At the HSE06 hybrid DFT level, a neutral Cu vacancy (site 1 of 2) in Cu$_4$Ag$_3$ (R3, no. 146) (28-atom supercell, Ag-rich conditions) (remark: doubtful: it includes the strain energy of another functional's geometry) shows a defect formation energy of 0.95 eV.

At the BEEF-vdW level, an AuRuTi$_2$(110) slab (P4/mmm, no. 123) (slab thickness = 6.4 Å) shows a vacuum work function of 4.39 eV.

According to PET-OMat-S+D3(BJ) (machine-learned potential), a M-fergusonite NbLuO$_4$(010) slab (slab thickness = 10.8 Å) has a γ$_{surf}$ of 1.46 J m-2.

At the r2SCAN+SOC level, a neutral In interstitial in Pd8In2Bi (P4/mmm) (33-atom cell, from the pure elements) (remark: doubtful: it includes the strain energy of another functional's geometry) shows a defect formation energy of 0.18 eV.